Simulation summary

| crystal | symmetry | method | result |
|---|---|---|---|
| Y3Pd7Si4 | C2/m | r²SCAN | elastic modulus c11 205 GPa; elastic modulus c12 102 GPa; elastic modulus c13 96.0 GPa; elastic modulus c22 193 GPa; elastic modulus c23 110 GPa; elastic modulus c33 225 GPa |
| Ca₂InSn₅ | Pbam, no. 55 | r²SCAN | volume-normalised absorption cross-section of a small spherical particle in water over 400–700 nm 8.9 μm²/μm³; volume-normalised absorption cross-section of a small spherical particle in water over 700–1350 nm 1.9 μm²/μm³ |
| Ti4Ta2Nb2Mo | P-1 | r²SCAN | Nb quadrupolar coupling constant CQ (absolute value) 23.5 MHz; highest nuclear quadrupole resonance frequency of niobium 3.89 MHz; zz component of the Mo electric-field-gradient tensor in its principal axis system -4.89 ×10²¹ V/m²; η of the EFG at Mo 0.75; Mo quadrupolar coupling constant CQ (absolute value) 2.60 MHz; highest nuclear quadrupole resonance frequency of molybdenum 0.718 MHz |
| CeO(SeO₄) | C2/c, no. 15 | r²SCAN | shear modulus 20.7 GPa; Young's modulus of elasticity 49.9 GPa; Poisson's ratio σ 0.21; density ρ 4.11 g/cc; bulk modulus (K) 10.6 GPa; elastic anisotropy index Aᵁ 10 |
| Ag₁₄InGa | Amm2, no. 38 | r²SCAN | DOS at the Fermi level 0.29 per eV per atom |
| BaAl₂Te₄ | P4/nbm, no. 125 | r2SCAN+rVV10 | ΔE_hull 0.0 meV atom⁻¹; cohesive energy 3.88 eV per atom; density ρ 4.75 g/cc; formation energy E_f calculated with spin–orbit coupling (SOC) -1.052 eV per atom |
| Sr₂CuAgSb₂ | P6̄m2, no. 187 | r2SCAN+rVV10 | Cu quadrupolar coupling constant CQ (absolute value) 34.5 MHz; highest nuclear quadrupole resonance frequency of copper 17.2 MHz; zz component of the Ag electric-field-gradient tensor in its principal axis system 19.2 ×10²¹ V/m²; η of the EFG at Ag 0.00 |
| Rb₂TiSeS₂ | Cmcm, no. 63 | r2SCAN+rVV10 | electron effective mass for density of states calculations 3.1 m_0; conduction-band effective DOS at room temperature 1.4e+20 cm^-3; energy offset of the second conduction band from the first 0.66 eV; hole mass 0.80 m_0; valence band DOS mass 1.5 m_0; effective density of states at the valence band edge at room temperature 4.5e+19 cm^-3 |
| SrNi₂Sn₂ | Fddd, no. 70 | r²SCAN | unscreened free-electron (Drude) plasma energy 3.35 eV; lowest principal unscreened plasma frequency 3.11 eV; position of the lowest plasmon resonance 12.53 eV; plasmonic figure of merit −ε′/ε″ at 633 nm 0.35; solar absorptance of an opaque sample 44 %; visible transmittance T_vis at a film thickness of 10 nm 44 % |
| Ba₃AgAs₄ | Immm, no. 71 | r2SCAN+rVV10 | R(450 nm) 32 %; R(550 nm) 29 %; R(633 nm) 37 %; R(650 nm) 38 % |
| WMnFeGa | F4̄3m, no. 216 | r²SCAN | volume 13.3 Å3/atom |
| Ac4AlTe3 | Pm-3m | r2SCAN+rVV10 | avg. Bader charge (Al) -1.64 e; avg. Bader charge (Ac) 1.58 e; avg. Bader charge (Te) -1.56 e |
| orthorhombic lead dichloride | - | r2SCAN shifted to the HSE06 gap + spin-orbit coupling | direct absorption edge (α = 1 μm⁻¹) 4.24 eV; computed blueshift of the absorption onset from the bandgap 0.15 eV; direct absorption edge (α = 10 μm⁻¹) 4.36 eV; linear absorption coefficient (direct transitions, 589 nm) 0.00 per μm; ideal PCE at 0.5 μm absorber thickness (direct transitions only) 0.0 % |
| Bi₂TeSeBr₂ | P3m1, no. 156 | HSE | computed band gap 1.54 eV |
| NbPtGa | P6̄m2, no. 187 | r²SCAN | unscreened free-electron (Drude) plasma energy 3.10 eV; position of the lowest plasmon resonance 14.07 eV; solar absorptance of an opaque sample 42 %; visible transmittance T_vis at a film thickness of 10 nm 17 %; bandwidth of hyperbolic dispersion 0.00 eV; average imaginary part of the interband relative permittivity (800–2500 nm) 44 |
| Sc₂Co₃Ru | R3̄m, no. 166 | r²SCAN | volume 14.5 Å3/atom |
| Ga(SO₄)(OH) | C2/c, no. 15 | r²SCAN | number of 4s electrons per gallium atom in filled states 0.5; gallium 4s band centre (filled states only, valence band top at zero) -7.66 eV; number of 4p electrons per gallium atom in filled states 0.8; gallium 4p band centre (filled states only, valence band top at zero) -5.75 eV; number of 1s electrons per hydrogen atom in filled states 0.3; hydrogen 1s band centre (filled states only, valence band top at zero) -5.55 eV |
| C4H8K2N4NiO10 | P21/c | r2SCAN+U+rVV10 | zz component of the K electric-field-gradient tensor in its principal axis system -1.78 ×10²¹ V/m²; η of the EFG at K 0.95; K quadrupolar coupling constant CQ (absolute value) 2.59 MHz; highest nuclear quadrupole resonance frequency of potassium 1.48 MHz; zz component of the Ni electric-field-gradient tensor in its principal axis system -22.6 ×10²¹ V/m²; η of the EFG at Ni 0.09 |
| MnPd15Sb4 | P4/mmm | r²SCAN | ωp 2.89 eV; Fermi velocity vF (rms) 3.62 ×10⁵ m/s; ρ0λ product 23.1 ×10⁻¹⁶ Ω m²; lowest Drude plasma frequency 2.24 eV; ωp,max 3.17 eV; resistivity–mean free path product along the best axis 19.0 ×10⁻¹⁶ Ω m² |
| Sr₃Mn₂O₅Cl₂ | I4/mmm, no. 139 | r2SCAN+U | mean Bader basin volume V_Bader of Sr 16.4 Å³; mean Bader basin volume V_Bader of Mn 8.2 Å³; mean Bader basin volume V_Bader of O 13.0 Å³; mean Bader basin volume V_Bader of Cl 27.7 Å³ |
| AgTe₂ | P6₃/mmc, no. 194 | r2SCAN+rVV10 | Ag 4d PDOS at EF (states/eV/Ag atom) 0.14; Te 5s PDOS at EF (states/eV/Te atom) 0.015; Te 5p PDOS at EF (states/eV/Te atom) 0.58 |
| ScIn₂F₅ | C2/c, no. 15 | r²SCAN | In quadrupolar coupling constant CQ (absolute value) 136 MHz; highest nuclear quadrupole resonance frequency of indium 21.2 MHz |
| V₃MoRh₂ | Cmmm, no. 65 | r²SCAN | number of 3d electrons per vanadium atom in filled states 3.8; V 3d-band center vs. EF (occupied states) -2.19 eV; number of 4d electrons per molybdenum atom in filled states 5.4; Mo 4d-band center vs. EF (occupied states) -2.55 eV; number of 4d electrons per rhodium atom in filled states 8.3; Rh 4d-band center vs. EF (occupied states) -3.51 eV |
| InCrTe₂ | P3̄m1, no. 164 | r2SCAN+rVV10 | N(EF) with SOC 0.33 per eV per atom |